At the DFT (LDA) level, Ga-doped polar orthorhombic ZrO2 (Pca2₁) with Ga on 6.25% of cation sites and charge-compensating vacancies on 1.56% of O sites (zero stress, single Zr30Ga2O63 SQS cell, homogeneous polarization switching with polar and spacer layers interchanged) (remark: the same calculation in r2SCAN+rVV10 missed its lab check; real films switch at far lower fields) shows a forward-switching intrinsic Ec, from the steepest gradient of the energy–polarization path of 9.1 MV/cm and a backward intrinsic coercive field (maximum-slope estimate from the switching path) of 5.6 MV/cm.